DFT results

When a neutral vacancy on the I sublattice (V_I) in Cs4ICl3 (Cmmm) (I-rich limit) is calculated with r²SCAN+rVV10, the formation energy before relaxation is 3.66 eV and the net moment change is 1 μ_B.
We ran r²SCAN on the (10-11) surface of ScZrAu2Ga2 (P-6m2) (ending in Au over Ga) and found that its vacuum work function is 3.90 eV.
We ran r²SCAN on a (100)-oriented surface of gersdorffite-P213 (NiAsS) (AsS-terminated, with 2 Ni beneath) and found that its surface energy σ is 0.55 J m-2.
We ran r²SCAN+rVV10 on Sr2S (P4/nmm) and found that its distance between the nearest strontium and sulfur atoms is 2.98 angstrom.